Calculated properties

Compound; Space group; Method; Result
AcZrSbO6; P-31c; DFT-r2SCAN; "O quadrupolar coupling constant CQ (absolute value) 4.27 MHz; highest nuclear quadrupole resonance frequency of oxygen 1.27 MHz"
C12H16CaN12O16Rb2; C2/m; r²SCAN+rVV10; "Ca quadrupolar coupling constant CQ (absolute value) 1.95 MHz; highest nuclear quadrupole resonance frequency of calcium 0.398 MHz"